DFT results

* Si(100) 2×1 with both atoms of every dimer bearing one H, etch step (*Si)2(*SiH)SiH + F2(g) → (*Si)2(*SiH)SiF + HF(g) (F2 replacing H), surface unit cell of 1.18 nm²: r2SCAN+rVV10 (remark: not checked against measurements) overall reaction energy, separated reactants to separated products -6.65 eV, reaction energy from the separated reactants to the adsorbed products, before desorption -7.04 eV, E_des(product) 0.39 eV